DFT results

transition-state theory on optB88-vdW//r2SCAN+rVV10 (no better than guessing on published processes) run on bare Cu(111) versus 4H-SiC(0001), with one OH on each top Si atom, initial uptake of (cyclopentadienyl)tris(dimethylamido)hafnium with no inhibitor, P_prec = 10 Pa (remark: r2SCAN+rVV10 missed its lab check on sticking probabilities; first steps on ideal surfaces, not a film's selectivity; this approach missed its lab check on selectivity; uptake on Cu(111) may be too high; uptake on hydroxylated SiC may be too high) finished: log₁₀ of the uptake-rate ratio of Cu(111) to hydroxylated SiC at 150 °C = 0.0, log₁₀ of the uptake-rate ratio of Cu(111) to hydroxylated SiC at 250 °C = 0.1, log₁₀ of the uptake-rate ratio of Cu(111) to hydroxylated SiC at 350 °C = 0.3